Calculated properties

the Ag impurity in a Σ3(110) twist boundary of BCC Mo (1.19 solute atoms per nm²) was studied in DFT (PBEsol) (remark: the same calculation in r2SCAN missed its lab check), where its strongest-binding-site segregation energy, relative to the most stable site in bulk Mo (negative if bound) equals -0.30 eV.